At the PBEsol level, ordered MgS0.5Te0.5 (space group P3m1) shows a min. optical phonon freq. at Γ (imag. as negative) of 27.78 cm-1.